When an O atom (in AlCl3HHfO2; bonded to Al and Hf) of the adsorbed product of the step Al-O-H* + HfCl4 → Al-O-HfCl3* + HCl (earlier: AlMe3 monomer binds at O-H and loses Me as CH4, then H2O replaces the grafted group's Me with OH, releasing CH4 (twice)) on OH-terminated α-cristobalite SiO2(101) bearing 4.9 single Si–OH groups per square nanometer (adsorbed at a surface density of 0.61 × 10¹⁴ per cm²) is calculated with r²SCAN+rVV10 (remark: the product may have lower forms), the bond length d(O-Al) is 1.73 Å, the bond length d(O-Hf) is 1.86 Å and the vertical offset Δz from the highest non-H atom of the pre-adsorption surface is 1.6 Å.
We ran r²SCAN+rVV10 on an O atom (bonded to 2 Al and Ni of the surface) of adsorbed atomic O on pristine NiAl(110) (adsorbed at a surface density of 1.08 × 10¹⁴ per cm²) and found that its bond length between adsorbate O and surface Al is 1.80 Å, its bond length between adsorbate O and surface Ni is 1.96 Å and its vertical offset Δz from the highest non-H atom of the pre-adsorption surface is 1.0 Å.
We ran r²SCAN+rVV10 on an O atom (bonded to 3 Al of the surface) of adsorbed atomic O on clean Al(111) surface (adsorbed at a surface density of 0.91 × 10¹⁴ per cm²) and found that its bond length between adsorbate O and surface Al is 1.84 Å and its vertical offset Δz from the highest non-H atom of the pre-adsorption surface is 0.8 Å.
We ran r²SCAN+rVV10 on a surface O atom (bonded to Al, and to Mo of the adsorbate; 0.6 Å above the adsorbate-free surface's top heavy atom) beside the adsorbed product of the step O-H* + MoF6 → O-MoF5* + HF on hydroxylated α-Al2O3(0001), with 15.3 bridging OH per nm² (coverage 0.73 per nm²) (remark: the product may have lower forms) and found that its bond length d(O-Al) is 2.01 Å and its r(O_surf–Mo_ads) is 1.76 Å.